{"compound": "Na2AgSb", "space_group": "Cmcm", "method": "r²SCAN+rVV10", "net magnetization [μB/atom]": 0.0}
{"compound": "Ba3LaAlGeO8", "space_group": "Pc", "method": "r²SCAN", "net magnetization [μB/atom]": 0.0}
{"compound": "Ta5AlSb2", "space_group": "I4/mcm", "method": "PBEsol", "net magnetization [μB/atom]": 0.0}
{"compound": "Nb6IrSi", "space_group": "Pmna", "method": "r²SCAN", "net magnetization [μB/atom]": 0.0}